At the HSE06@PBE level, the (10-10) facet of trigonal LuF3 (lutetium fluoride) in P-3m1, No. 164 (16.5 Å thick layer) shows a calculated VBM–CBM gap of 9.8 eV.

At the PET-OMAD-S (machine-learned potential) level, monoclinic SnSi2Ge3N8 in Pm, No. 6 shows a bulk modulus of 146 GPa.

At the PET-OMAD-S (machine-learned potential) level, YScIn2N4 in C2/m shows a mean atomic volume of 13 Å³/atom.

According to DFT-PBE, triclinic HfSnGeSiO8 in P-1, No. 2 has an E_mix (ref. Sn2GeSiO8 and Hf2GeSiO8, both C2/m) of 8.185 meV atom⁻¹ and a harmonic average of the effective mass of holes over crystal directions of 1.607 m_e.

At the DFT-PBE level, trigonal In2AlPAs2 in P3m1, No. 156 shows a unit cell dimension a of 4.206 Å, a unit-cell edge length c of 10.31 Å, a mass per unit volume of 4.599 g/cm³, an average nearest-neighbor distance of 2.533 Å and a shortest interatomic distance of 2.472 Å.

At the MACE-MPA-0 (machine-learned potential) level, monoclinic Mg2ZnCd2O5 (magnesium zinc cadmium oxide) in Cm, No. 8 shows an isotropic shear modulus μ (Hill approximation) of 32.01 GPa, a VRH-averaged elastic modulus E of 86.74 GPa, a maximum zone-centre vibrational frequency of the computational cell of 526.8 cm-1 and an E_mix (ref. Mg2Zn3O5 and Mg2Cd3O5, both Cm) of 4.942 meV atom⁻¹.

According to DFT-PBEsol, Pb_Sn (6-fold site) in trigonal Zr-Sn compound Zr10Sn7 in P-31m, No. 162 (on 1 of 14 sublattice sites) has a unit cell dimension a of 8.592 Å, a unit-cell edge length c of 5.877 Å, an average distance from the dopant site to its 6 nearest neighbors of 2.826 Å and a volumetric strain based on volume per atom of 0.332 %.

According to DFT (LDA), the (100) facet of orthorhombic HfSnO4 (hafnium tin oxide) in Cmmm, No. 65 (10.1 Å thick layer) has an ionisation energy of 7.6 eV.